Relaxed structures from a DFT study of the reaction SiH4* → SiH3* + H* on Si-terminated CoSi2(111) precovered with 6.3 CH2CHCH2 per nm²

They can include metastable forms and reference structures, such as a clean host or a free molecule. Learned potentials proposed many of the starting structures, and made any amorphous part.

A slab (C21Co36H35Si72), relaxed in rev-vdW-DF2 with the first 54 atoms held:
164
Lattice="11.3475 0 0 -5.6737 9.8272 0 0 0 30" pbc="T T F"
Si 0 2.184 6
Si 3.783 2.184 6
Si 7.565 2.184 6
Si -1.891 5.46 6
Si 1.891 5.46 6
Si 5.674 5.46 6
Si -3.782 8.735 6
Si 0 8.735 6
Si 3.783 8.735 6
Co 1.891 1.092 6.772
Co 5.674 1.092 6.772
Co 9.456 1.092 6.772
Co 0 4.368 6.772
Co 3.783 4.368 6.772
Co 7.565 4.368 6.772
Co -1.891 7.643 6.772
Co 1.891 7.643 6.772
Co 5.674 7.643 6.772
Si 0 0 7.544
Si 3.783 0 7.544
Si 7.565 0 7.544
Si -1.891 3.276 7.544
Si 1.891 3.276 7.544
Si 5.674 3.276 7.544
Si -3.783 6.552 7.544
Si 0 6.552 7.544
Si 3.783 6.552 7.544
Si 1.891 1.092 9.088
Si 5.674 1.092 9.088
Si 9.456 1.092 9.088
Si 0 4.368 9.088
Si 3.783 4.368 9.088
Si 7.565 4.368 9.088
Si -1.891 7.643 9.088
Si 1.891 7.643 9.088
Si 5.674 7.643 9.088
Co 0 0 9.861
Co 3.783 0 9.861
Co 7.565 0 9.861
Co -1.891 3.276 9.861
Co 1.891 3.276 9.861
Co 5.674 3.276 9.861
Co -3.783 6.552 9.861
Co 0 6.552 9.861
Co 3.783 6.552 9.861
Si 0 2.184 10.633
Si 3.783 2.184 10.633
Si 7.565 2.184 10.633
Si -1.891 5.46 10.633
Si 1.891 5.46 10.633
Si 5.674 5.46 10.633
Si -3.782 8.735 10.633
Si 0 8.735 10.633
Si 3.783 8.735 10.633
Si 3.767 0.013 12.128
Si -1.856 3.25 12.139
Si 5.701 3.259 12.136
Si -3.759 6.538 12.14
Si 0.047 6.553 12.147
Si 3.793 6.554 12.146
Si 1.92 3.286 12.155
Si 1.939 9.798 12.152
Si 5.661 9.789 12.164
Co 0.007 8.749 12.886
Co 0.037 2.153 13.014
Co 3.812 2.175 13.021
Co 7.623 2.151 12.994
Co -1.844 5.442 12.992
Co 5.706 5.433 13.002
Co -3.765 8.714 13.024
Co 1.927 5.529 13.123
Co 3.743 8.672 13.169
Si 5.698 1.08 13.499
Si 7.585 4.343 13.525
Si 0.037 4.358 13.51
Si 3.788 4.36 13.55
Si -1.853 7.66 13.493
Si 1.905 1.074 13.567
Si 9.473 1.06 13.594
Si 5.683 7.627 13.563
Si 1.764 7.743 13.773
Si -0.646 2.584 15.25
Si -2.594 5.87 15.177
Si -0.439 9.065 15.205
Si 3.134 2.505 15.305
Si 6.946 2.534 15.254
Si 5.047 5.745 15.267
Si -4.431 9.071 15.33
Si 1.291 5.892 15.364
Si 3.116 9.067 15.495
Co 5.034 1.446 15.6
Co -0.675 4.841 15.564
Co -2.463 8.08 15.607
Co 1.204 1.452 15.689
Co 8.827 1.47 15.707
Co 3.092 4.692 15.669
Co 6.932 4.724 15.662
Co 5.018 7.94 15.675
Si -0.71 6.937 16.438
Co 1.276 8.009 16.397
Si 8.862 3.71 16.538
Si 1.123 3.645 16.589
Si 5.016 3.615 16.618
Si 6.954 6.906 16.634
Si 3.127 0.381 16.655
Si 10.687 0.36 16.704
Si 3.303 6.787 16.703
Si 6.861 0.534 16.764
C 0.441 7.329 18.255
H 7.087 2.244 18.427
H -2.762 6.796 18.388
C 1.819 7.793 18.365
H 5.479 8.636 18.441
C 3.656 0.466 18.525
H 4.219 1.415 18.534
C -1.981 3.964 18.544
C 5.04 3.984 18.505
H 5.197 5.08 18.458
H 0.316 6.272 18.526
C -3.829 7.068 18.494
C 7.195 1.158 18.567
C 0.535 3.567 18.591
C 2.964 6.843 18.57
H -1.265 9.493 18.566
C 5.339 9.717 18.599
H 8.287 1.006 18.651
H -1.009 2.092 18.734
C -0.824 3.161 18.684
H -1.867 5.042 18.689
H -3.834 8.145 18.706
H 0.656 0.316 18.804
H 2.889 3.825 18.753
H -0.301 7.959 18.759
H 1.955 8.772 18.816
H 1.226 2.812 18.983
H 5.932 3.583 19.006
H 8.48 3.552 19.04
H 0.765 4.567 18.981
H 2.666 5.876 18.99
H 3.782 7.252 19.176
C 3.819 3.739 19.315
H 7.135 5.235 19.634
C 6.916 6.306 19.617
C 10.13 0.06 19.782
C 2.821 0.433 19.751
H 3.528 9.31 19.797
C 6.545 0.758 19.863
H 2.142 1.279 19.892
H 0.34 9.632 19.926
C 3.768 3.503 20.63
C 6.177 6.808 20.616
H 5.935 7.869 20.686
H -2.096 8.498 20.675
C -2.77 9.358 20.736
C 10.404 0.793 20.872
H -0.024 1.378 20.96
C 6.613 1.493 20.977
H 7.134 2.456 21.001
H 2.815 3.385 21.15
H 4.672 3.404 21.233
H 5.788 6.159 21.404
H -3.389 9.43 21.631
H 9.711 0.828 21.713
H 6.145 1.161 21.905
